| Compound | Theory | log10 of the rate constant of the forward reaction in s⁻¹ at 200 °C | log10 of the rate constant of the forward reaction in s⁻¹ at 300 °C | log10 of the rate constant of the forward reaction in s⁻¹ at 400 °C | lg(k_rev/s⁻¹) at 300 °C, site-normalised, unit coverages |
|---|---|---|---|---|---|
| bond scission step Si(CH3)2(OC(CH3)(CHC(CH3)(O)))(ad) → Si(CH3)(OC(CH3)(CHC(CH3)(O)))(ad) + CH3(ad) at the (0001) face of Ru | harmonic transition-state theory on RPBE//rev-vdW-DF2 | 10.0 | 10.5 | 10.9 | 6.5 |